Computed values

Calculations on the (11-20) surface of BaCaF4 [R-3m] (4.1 Å film) with PBE0@PBE yield a CBM depth below vacuum of 0.59 eV.